DFT results

a collision-limit estimate on PBE0-D3(BJ) run on gas-phase reaction BiH2(OtBu) → BiH2 + OtBu (remark: not checked against measurements) finished: log10 of an upper bound on the high-pressure rate constant in s⁻¹ (200 °C) = -5.7, log10 of an upper bound on the high-pressure rate constant in s⁻¹ (300 °C) = -1.5, log10 of an upper bound on the high-pressure rate constant in s⁻¹ (400 °C) = 1.4
DFT-HSE06 run on N on O's site in amorphous In-Ga-Zn oxide (In:Ga:Zn = 5:1:6), at an O site originally bonded to Zn at 1.99 Å, In at 2.05 Å, Zn at 2.12 Å, In at 2.31 Å, Fermi level at the conduction band minimum, against ½N2 and ½O2 (remark: a learned potential made the glass; not checked against measurements, and a related check on crystals missed; a single hole may be bound too weakly; one site in one model) finished: formation energy (charge 0) = 4.37 eV
r2SCAN+rVV10 run on AlMe2Cl adsorbed on bare β-Si3N4(10-10), coverage 0.76 per nm², reacted: split into AlCH3 (on N), CH3 (on Si) and Cl (on Si), 1 Al-C and 1 Al-Cl bonds opened finished: nonlocal dispersion term of the adsorption energy = -0.33 eV
one-shot HSE06 on r2SCAN+rVV10 orbitals and geometries run on a free-standing (-111) film of 5 cation layers cut from monoclinic (P21/c) Hf0.5Zr0.5O2, Hf and Zr in alternate planes, with 3 HCl taken up on each face per 44 Å² cell (remark: not checked against measurements; sensitive to the arrangement of H; the k-mesh can miss a band edge) finished: electron affinity (from the bulk band edge, mean of both faces) = 4.03 eV
transition-state theory on HSE06-D3(BJ)//r2SCAN+rVV10 run on SiO2(101) in the α-cristobalite phase functionalized with Si-H groups at 4.9 nm⁻², reaction Si-H* + MoCl5 → Si-MoCl4* + HCl, 1.63 nm² cell, gas at 10 Pa (remark: r2SCAN+rVV10 missed its lab check on sticking probabilities; with estimated vibrations) finished: log10 of the rate constant of the reaction from the adsorbed state in s⁻¹ (250 °C) = 0.8
HSE06 ΔSCF on r2SCAN+rVV10 geometries run on bare hexagonal La2O3(0001) surface, N atom (in C2H6N; bonded to 2 C, and to 2 La of the surface) of the adsorbed product of the step Hf(NMe2)4 → Hf(NMe2)3* + NMe2*, coverage 0.83 per nm² (remark: not checked against measurements; the product may have lower forms; a little less sure, as it converged slowly) finished: core-level N 1s binding-energy shift (relative to N bonded to 2 C and Hf in gaseous Hf(NMe2)4) = -1.06 eV
ωB97M-V with measured sublimation enthalpies and rev-vdW-DF2's formation energy of the solid run on the reaction Ti(CH3)Cl3(g) + Al(CH3)3(g) → TiAl(s) + 1/2 C2H6(g) + 3 CH3Cl(g) (remark: this method missed its lab check) finished: reaction enthalpy at 298 K = 2.62 eV
harmonic transition-state theory on optB88-vdW//rev-vdW-DF2 run on MoF6* + Al* -> MoF5* + AlF* on Mo (111) (remark: the same calculation in rev-vdW-DF2 missed its lab check on barriers; further bonds break past the saddle) finished: log10 of the forward rate constant in s⁻¹ (200 °C, per site at unit coverages) = 4.4, log10 of the forward rate constant in s⁻¹ (300 °C, per site at unit coverages) = 5.6, log10 of the forward rate constant in s⁻¹ (400 °C, per site at unit coverages) = 6.4, log10 of the backward rate constant in s⁻¹ (300 °C, per site at unit coverages) = -12.9
LAK on r2SCAN geometries run on amorphous Ga-Zn oxide (Ga:Zn = 1:5), Ga atom (bonded to 4 O at 1.81 to 1.91 Å), defect-free, quenched sample 1 (remark: such values missed their lab check; a learned potential made the glass) finished: quadrupole coupling C_Q of ⁷¹Ga = 14.4 MHz
r2SCAN with HSE06 band edges run on β-Ga2O3 (space group C2/m, monoclinic), Si dopant on a Ga site (Si_Ga), on the 4i site with 4 O neighbours at a mean 1.85 Å (remark: this method missed its lab check) finished: highest stable charge = 1 e, lowest stable charge = 0.00 e
r2SCAN+rVV10 run on (110) rs-MgO/rs-CaO SL, 1 and 1 cation planes in turn, stress-free, space group P4/mmm (remark: not checked against measurements) finished: effective coordination number of Ca = 6, largest displacement of Ca from its ideal site = 0.00 Å, largest displacement of O from its ideal site = 0.00 Å
transition-state theory with Eckart tunneling on PW6B95-D3(BJ)//ωB97X-D3(BJ) run on gas-phase reaction MoH2Cp2 + C6H5OH → MoH(OC6H5)Cp2 + H2, second reactant: a molecular model of a phenolic hydroxyl; surface modeled: an oxidised carbon mask, or a resist (remark: not checked against measurements) finished: log10 of the rate constant in cm³ molecule⁻¹ s⁻¹ (100 °C, high-pressure limit) = -37.6, log10 of the rate constant in cm³ molecule⁻¹ s⁻¹ (200 °C, high-pressure limit) = -32.9, log10 of the rate constant in cm³ molecule⁻¹ s⁻¹ (300 °C, high-pressure limit) = -29.7, log10 of the rate constant in cm³ molecule⁻¹ s⁻¹ (400 °C, high-pressure limit) = -27.5